Computed values

At the Boltzmann transport with scattering in proportion to the density of states (r2SCAN's bands fitted to HSE06's, with spin-orbit coupling) level, Bi2Te3 (Fddd, no. 70) (temperature: 600, bands: hse06) shows a thermopower of the undoped material at 600 K with DOS-proportional scattering of -300 uV/K.

According to Boltzmann transport with scattering in proportion to the density of states (r2SCAN's bands fitted to HSE06's, with spin-orbit coupling), CsNaSn2Sb2 (P3m1) (temperature: 600, bands: hse06) has a thermopower of the undoped material at 600 K with DOS-proportional scattering of 243 uV/K.

At the Boltzmann transport with scattering in proportion to the density of states (r2SCAN's bands fitted to HSE06's, with spin-orbit coupling) level, Sb10Zn13 (C2, no. 5) (temperature: 600, bands: hse06) shows a thermopower of the undoped material at 600 K with DOS-proportional scattering of -24 uV/K.

At the Boltzmann transport with scattering in proportion to the density of states (r2SCAN's bands fitted to HSE06's, with spin-orbit coupling) level, YAs (P-6m2) shows a thermopower of the undoped material at 600 K with DOS-proportional scattering of 78 uV/K, a thermoelectric power for 10²⁰ electrons/cm³ at 600 K assuming a relaxation time inversely proportional to the density of states of 13 uV/K and a Seebeck coefficient at 600 K and a hole concentration of 10²⁰ cm⁻³ (scattering rate proportional to the DOS) of 15 uV/K.

At the Boltzmann transport with scattering in proportion to the density of states (r2SCAN's bands fitted to HSE06's, with spin-orbit coupling) level, Br3CsTl (Fm-3m, no. 225) shows a thermopower of the undoped material at 600 K with DOS-proportional scattering of -498 uV/K, a Seebeck coefficient at 600 K and an electron concentration of 10²¹ cm⁻³ with a scattering rate proportional to the density of states of 7 uV/K and a thermoelectric power for 10²¹ holes/cm³ at 600 K assuming a relaxation time inversely proportional to the density of states of 65 uV/K.

According to Boltzmann transport with scattering in proportion to the density of states (r2SCAN's bands fitted to HSE06's, with spin-orbit coupling), SnTe3Tl4 (I4/mcm, no. 140) (temperature: 600, bands: hse06) has a thermopower of the undoped material at 600 K with DOS-proportional scattering of -111 uV/K.

According to Boltzmann transport with scattering in proportion to the density of states (r2SCAN's bands fitted to HSE06's, with spin-orbit coupling), Sb2Te3 (Pnma, no. 62) (temperature: 600, bands: hse06) has a thermopower of the undoped material at 600 K with DOS-proportional scattering of 61 uV/K.

According to Boltzmann transport with scattering in proportion to the density of states (r2SCAN's bands fitted to HSE06's, with spin-orbit coupling), In4Te2S (Pnnm) (temperature: 600, bands: hse06) has a thermopower of the undoped material at 600 K with DOS-proportional scattering of -339 uV/K.

At the Boltzmann transport with scattering in proportion to the density of states (r2SCAN's bands fitted to HSE06's, with spin-orbit coupling) level, Li3Ti8Co3Ni6Sn8 (R3m) (temperature: 600, bands: hse06) shows a thermopower of the undoped material at 600 K with DOS-proportional scattering of -324 uV/K.

At the Boltzmann transport with scattering in proportion to the density of states (r2SCAN's bands fitted to HSE06's, with spin-orbit coupling) level, Si2W (Cccm, no. 66) shows a thermopower of the undoped material at 600 K with DOS-proportional scattering of 14 uV/K, a thermoelectric power for 10²⁰ electrons/cm³ at 600 K assuming a relaxation time inversely proportional to the density of states of 13 uV/K and a Seebeck coefficient at 600 K and a hole concentration of 10²⁰ cm⁻³ (scattering rate proportional to the DOS) of 14 uV/K.

According to Boltzmann transport with scattering in proportion to the density of states (r2SCAN's bands fitted to HSE06's, with spin-orbit coupling), HgGeS (P21/m) (temperature: 600, bands: hse06) has a thermopower of the undoped material at 600 K with DOS-proportional scattering of -35 uV/K.

At the Boltzmann transport with scattering in proportion to the density of states (r2SCAN's bands fitted to HSE06's, with spin-orbit coupling) level, trigonal GeSb2Te4 (temperature: 600, bands: hse06) shows a thermopower of the undoped material at 600 K with DOS-proportional scattering of 71 uV/K.

According to Boltzmann transport with scattering in proportion to the density of states (r2SCAN's bands fitted to HSE06's, with spin-orbit coupling), STeZr (P21/m, no. 11) (temperature: 600, bands: hse06) has a thermopower of the undoped material at 600 K with DOS-proportional scattering of 134 uV/K.